{"formula": "MnZnTe2", "sg": "P-3m1", "case": "(10-10) surface, 7.1 Å film", "xc": "GGA-PBE", "γ_surf [J m-2]": 0.2}
{"formula": "fluorite-type Al2Pt(110) surface", "sg": "No. 225", "case": "12.5 Å thick layer", "xc": "rev-vdW-DF2", "γ_surf [J m-2]": 1.5}
{"formula": "1T-Li2MnO2(0001) surface", "case": "5.2 Å thick layer", "xc": "GGA-PBEsol", "γ_surf [J m-2]": 0.5}
{"formula": "Al5Cu(001) surface", "sg": "No. 10", "case": "13.3 Å thick layer", "xc": "GGA-PBE", "remark": "doubtful: it includes the strain energy of another functional's geometry", "γ_surf [J m-2]": 0.8}
{"formula": "B2FeNi(010) surface", "sg": "No. 26", "case": "7.9 Å thick layer", "xc": "MACE-MPA-0 (machine-learned potential)", "γ_surf [J m-2]": 2.3}
{"formula": "α-quartz BeF2(0001) surface", "case": "8.7 Å thick layer", "xc": "GGA-PBEsol", "γ_surf [J m-2]": 0.9}
{"formula": "NbW(110) surface", "sg": "No. 67", "case": "9.2 Å thick layer", "xc": "MACE-MPA-0 (machine-learned potential)", "γ_surf [J m-2]": 2.9}
{"formula": "AgAsBrGa(010) surface", "sg": "No. 9", "case": "12.5 Å thick layer", "xc": "SevenNet-0 (machine-learned potential)", "γ_surf [J m-2]": 0.1}
{"formula": "delafossite CoO2Pt(11-20) surface", "case": "8.4 Å thick layer", "xc": "GGA-PBEsol", "γ_surf [J m-2]": 1.9}
{"formula": "VCoNiSi3", "sg": "R3m", "case": "(11-20) surface, 7.6 Å film", "xc": "GGA-PBE", "remark": "doubtful: it includes the strain energy of another functional's geometry", "γ_surf [J m-2]": 2.0}
{"formula": "rhombohedral Sb(0001) surface", "sg": "No. 166", "case": "14.7 Å thick layer", "xc": "GGA-PBE", "γ_surf [J m-2]": 0.2}
{"formula": "C54 TiSi2", "sg": "Fddd", "case": "(001) surface, 4.3 Å film", "xc": "DFT-LDA", "γ_surf [J m-2]": 2.2}
{"formula": "MnNi4(110) surface", "sg": "No. 139", "case": "5.1 Å thick layer", "xc": "vdW-DF", "remark": "doubtful: it includes the strain energy of another functional's geometry", "γ_surf [J m-2]": 2.5}
{"formula": "GePdY(110) surface", "sg": "No. 216", "case": "11.4 Å thick layer", "xc": "GGA-PBEsol", "remark": "doubtful: it includes the strain energy of another functional's geometry", "γ_surf [J m-2]": 1.1}
{"formula": "FeCoPd2", "sg": "Pmmm", "case": "(110) surface, 8.7 Å film", "xc": "EAM (force field)", "γ_surf [J m-2]": 1.6}
{"formula": "AlN2Sc(010) surface", "sg": "No. 33", "case": "10.3 Å thick layer", "xc": "GGA-PBEsol", "γ_surf [J m-2]": 1.9}
{"formula": "BrCs2I(110) surface", "sg": "No. 123", "case": "9.3 Å thick layer", "xc": "GGA-PBEsol", "γ_surf [J m-2]": 0.1}
{"formula": "ZrTiSi2", "sg": "Pmc21", "case": "(010) surface, 15.4 Å film", "xc": "PW91", "remark": "doubtful: it includes the strain energy of another functional's geometry", "γ_surf [J m-2]": 2.2}
{"formula": "FeB-type HfSi(100) surface", "sg": "No. 62", "case": "17.2 Å thick layer", "xc": "GGA-PBE", "γ_surf [J m-2]": 2.4}
{"formula": "C3Ge5(010) surface", "sg": "No. 8", "case": "5.0 Å thick layer", "xc": "GGA-PBEsol", "γ_surf [J m-2]": 0.5}
{"formula": "Hg2SeTe(110) surface", "sg": "No. 26", "case": "7.7 Å thick layer", "xc": "r2SCAN+D3(BJ)", "remark": "doubtful: it includes the strain energy of another functional's geometry", "γ_surf [J m-2]": 0.2}
{"formula": "tetra-auricupride (AuCu)", "case": "(110) surface, 4.0 Å thick layer", "xc": "EAM (force field)", "γ_surf [J m-2]": 1.4}
{"formula": "S4SnZr(110) surface", "sg": "No. 74", "case": "5.1 Å thick layer", "xc": "SevenNet-l3i5 (machine-learned potential)", "γ_surf [J m-2]": 0.3}
{"formula": "C2SiZr(010) surface", "sg": "No. 26", "case": "12.5 Å thick layer", "xc": "GGA-PBE", "γ_surf [J m-2]": 1.8}